Computed values

With SevenNet-0 (machine-learned potential), we obtain for rhombohedral ordered NaTa₀.₅Nb₀.₅O₃ (R3) an elastic tensor component C44 of 40.34 GPa, a Γ-point frequency of the computational cell's topmost phonon branch of 899.3 cm-1, a ν (Hill average) of 0.300, a polycrystalline P-wave velocity of 5.675 km/s, a shear sound speed (polycrystalline) of 3.035 km/s and a θ_D from elastic constants of 436.1 K.
Calculations on tetragonal RuNi₂Si₆ (I4/mmm) with PET-OMat-S (machine-learned potential) yield an elastic tensor component C44 of 48.34 GPa, a ν (Hill average) of 0.391, a polycrystalline P-wave velocity of 6.295 km/s, a shear sound speed (polycrystalline) of 2.659 km/s and a θ_D from elastic constants of 372.0 K.
With PET-MAD-S 1.6 (machine-learned potential), we obtain for tetragonal CaCd₃Ge (P4/nmm) an elastic tensor component C44 of 12.34 GPa and a Γ-point frequency of the computational cell's topmost phonon branch of 219.6 cm-1.
Calculations on tetragonal In₃P₂As (I4̄m2) with PET-OMAD-S (machine-learned potential) yield an elastic tensor component C44 of 39.25 GPa, a ν (Hill average) of 0.295, an empirical Vickers hardness estimate of 4.399 GPa, a polycrystalline P-wave velocity of 4.451 km/s, a shear sound speed (polycrystalline) of 2.399 km/s and a θ_D from elastic constants of 268.1 K.
Calculations on trigonal Cd₂HgS₂Te (P3m1) with DFT-PBEsol yield an elastic tensor component C44 of 12.60 GPa, a ν (Hill average) of 0.372, a polycrystalline P-wave velocity of 3.424 km/s, a shear sound speed (polycrystalline) of 1.545 km/s and a θ_D from elastic constants of 171.4 K.
With GFN1-xTB (tight binding), we obtain for trigonal ordered Sn₀.₅Ge₀.₂₅Si₀.₂₅ (P3m1) an elastic tensor component C44 of 15.81 GPa, a ν (Hill average) of 0.369 and an empirical Vickers hardness estimate of 2.434 GPa.
Calculations on HfZr4N5 (R-3m) with MACE-MPA-0 (machine-learned potential) yield an elastic tensor component C44 of 151.0 GPa.
With SevenNet-0+D3(BJ) (machine-learned potential), we obtain for rhombohedral MgGeBr₆ (R3) an elastic tensor component C44 of 2.46 GPa and a ν (Hill average) of 0.300.
Calculations on rhombohedral ZnSiO₃ (R32) with MACE-MPA-0 (machine-learned potential) yield an elastic tensor component C44 of 78.80 GPa, a ν (Hill average) of 0.332, a polycrystalline P-wave velocity of 7.756 km/s, a shear sound speed (polycrystalline) of 3.893 km/s and a θ_D from elastic constants of 620.8 K.
Calculations on trigonal ordered In₀.₅Al₀.₅P₀.₅Sb₀.₅ (P3m1) with PET-OMat-S (machine-learned potential) yield an elastic tensor component C44 of 19.27 GPa, a ν (Hill average) of 0.310, an empirical Vickers hardness estimate of 3.172 GPa, a polycrystalline P-wave velocity of 4.179 km/s, a shear sound speed (polycrystalline) of 2.192 km/s and a θ_D from elastic constants of 240.4 K.
With PET-OMAD-S (machine-learned potential), we obtain for rhombohedral GeSe an elastic tensor component C44 of 39.90 GPa, a ν (Hill average) of 0.234, a polycrystalline P-wave velocity of 3.620 km/s, a shear sound speed (polycrystalline) of 2.134 km/s and a θ_D from elastic constants of 251.2 K.
Calculations on tetragonal ordered CaW₀.₅Mo₀.₅O₄ (I4̄) with PET-OMat-S (machine-learned potential) yield an elastic tensor component C44 of 25.71 GPa.